r2SCAN+rVV10 predicts that CsAuTe [Pmma] has an energy separation between the two highest valence bands of 0.33 eV. r2SCAN+rVV10 predicts that C15H14N2O3 [C2/c] has an energy separation between the two highest valence bands of 0.00 eV. r2SCAN predicts that NaAtO<sub>3</sub> [Pnma] has an energy separation between the two highest valence bands of 0.03 eV. r2SCAN gives Sn3(PO4)F3 [R3] an energy separation between the two highest valence bands of 0.00 eV. r2SCAN+rVV10 predicts that C<sub>12</sub>H<sub>15</sub>N<sub>3</sub>S<sub>2</sub> [Cc] has an energy separation between the two highest valence bands of 0.00 eV. r2SCAN predicts that disodium phosphate [P2<sub>1</sub>/c] has an energy separation between the two highest valence bands of 0.00 eV. r2SCAN+rVV10 predicts that KHg<sub>2</sub>AlS<sub>4</sub> [I222] has an energy separation between the two highest valence bands of 0.16 eV. r2SCAN gives Li<sub>2</sub>BaZrF<sub>8</sub> [I-4] an energy separation between the two highest valence bands of 0.00 eV. r2SCAN+rVV10 predicts that AgHg2InS4 [I-42m] has an energy separation between the two highest valence bands of 0.04 eV. r2SCAN gives LaAsSe<sub>3</sub> [Pnma] an energy separation between the two highest valence bands of 0.36 eV. r2SCAN+rVV10 gives C8H10I2 [C2/c] an energy separation between the two highest valence bands of 0.01 eV. r2SCAN predicts that AgHg<sub>2</sub>GaS<sub>4</sub> [I-42m] has an energy separation between the two highest valence bands of 0.08 eV. r2SCAN gives YSc<sub>2</sub>N<sub>3</sub> [Immm] an energy separation between the two highest valence bands of 0.00 eV. r2SCAN+rVV10 gives YSbS<sub>3</sub> [P2<sub>1</sub>/m] an energy separation between the two highest valence bands of 0.40 eV. r2SCAN gives K<sub>2</sub>Pb<sub>2</sub>Ge<sub>2</sub>O<sub>7</sub> [P-3] an energy separation between the two highest valence bands of 0.39 eV. r2SCAN predicts that KTaWO<sub>6</sub> [Ima2] has an energy separation between the two highest valence bands of 0.00 eV.